Calculated properties

C10H4O2S2 (P21/c) was studied in r2SCAN+rVV10, where its hole effective mass m_h* at 3° from [001] equals 2.2 m₀, its hole effective mass along the b axis equals 2.7 m₀ and its hole effective mass m_h* at 3° from the (100) normal equals 45 m₀. Fe2TiO4 (iron orthotitanate) (P21) was studied in r2SCAN+U, where its [101] hole mass equals 36 m₀. Within r2SCAN meta-GGA, Hf2As2O12S (Cc) is found to have a hole effective mass along the c axis of 3.2 m₀ and a hole effective mass along the b axis of 15 m₀. Within r2SCAN+rVV10, GaNaRb2I4 (P2/m) is found to have an effective hole mass parallel to a of 1.5 m₀, a hole effective mass along the b axis of 2.5 m₀ and a m_h* (⊥ ab plane) of 13 m₀. UAgI6 (P-31m) was studied in r2SCAN+rVV10, where its hole effective mass in the ab plane equals 2.6 m₀ and its hole effective mass along the c axis equals 1.4 m₀. In experiments on SiC (4H, P63mc), the hole mass is 0.66 m_e (in the basal plane, uppermost valence band, optically detected cyclotron resonance) and the hole mass is 1.75 m_e (along c, 298 K). Within r2SCAN meta-GGA, 51R-SiC (R3m) is found to have a hole effective mass in the ab plane of 1.2 m₀ and a hole effective mass along the c axis of 3.5 m₀. PmCaKBr6 (P-31c) was studied in r2SCAN+rVV10, where its hole effective mass in the ab plane equals 13 m₀ and its hole effective mass along the c axis equals 1.2 m₀. Within r2SCAN+rVV10, CdN2H6I2 (C2/m) is found to have a hole effective mass along the c axis of 0.51 m₀, a hole effective mass along the b axis of 1.9 m₀ and an effective hole mass parallel to a of 4.0 m₀. OsNiRb2O6 (P-3m1) was studied in r2SCAN+U, where its hole effective mass in the ab plane equals 11 m₀ and its hole effective mass along the c axis equals 4.5 m₀. MnMg3Se4 (P2/c) was studied in r2SCAN meta-GGA, where its hole effective mass at 8° from [101] equals 0.54 m₀, its hole effective mass along the b axis equals 0.74 m₀ and its hole effective mass at 8° from [10−1] equals 3.3 m₀. Sr4PCl5 (Immm) was studied in r2SCAN+rVV10, where its effective hole mass parallel to a equals 0.48 m₀, its hole effective mass along the b axis equals 3.6 m₀ and its hole effective mass along the c axis equals 39 m₀. Cs2MoI4Cl2 (P-1) was studied in r2SCAN+U+rVV10, where its hole effective mass at 21° from [1−10] equals 0.60 m₀, its hole effective mass m_h* at 13° from [001] equals 4.3 m₀ and its hole effective mass at 24° from [11−1] equals 10 m₀. Ca6P2NBr3 (C2/m) was studied in r2SCAN+rVV10, where its hole effective mass along the b axis equals 2.6 m₀, its effective hole mass parallel to a equals 2.7 m₀ and its m_h* (⊥ ab plane) equals 45 m₀. RhCuCaF6 (P42nm) was studied in r2SCAN meta-GGA, where its hole effective mass in the ab plane equals 23 m₀. CsCdGaF6 (Imma) was studied in r2SCAN meta-GGA, where its hole effective mass along the b axis equals 1.2 m₀, its effective hole mass parallel to a equals 8.8 m₀ and its hole effective mass along the c axis equals 9.0 m₀. Re2CaBa3N6 (P-3m1) was studied in r2SCAN meta-GGA, where its hole effective mass in the ab plane equals 1.6 m₀ and its hole effective mass along the c axis equals 2.1 m₀.